We ran harmonic transition-state theory on r2SCAN+rVV10//rev-vdW-DF2 on adsorbed SiI3CH3 splitting into adsorbed CH3 and SiI3 on tetragonal MoSi2(110) with Mo/Si termination (remark: the same calculation in rev-vdW-DF2 missed its lab check on barriers; a much lower path may exist) and found that its log₁₀ of the forward rate constant kf (s⁻¹) at 200 °C is -7.0, its log₁₀ of the forward rate constant kf (s⁻¹) at 300 °C is -3.4, its log₁₀ of the forward rate constant kf (s⁻¹) at 400 °C is -0.9, its log10(k_rev/s⁻¹) at 300 °C, per site at unit coverages is -0.5 and its log10 of the fraction of gas-phase collisions with the surface that lead to reaction at 300 °C is 0.0.
We ran HSE06 ΔSCF on r2SCAN+rVV10 geometries on a surface Sn atom (bonded to 5 O, and to N of the adsorbate; 1.3 Å below the adsorbate-free surface's top heavy atom) beside reacted HfCp(NMe2)3 (split into C9H17HfN2 (on O) and C2H6N (on Sn)) on bare rutile SnO2(110) (coverage 0.78 per nm²) (remark: its lab check passed, but had no case like this; other products may be lower) and found that its Sn 3d5/2 CLS relative to the substrate component is -0.26 eV.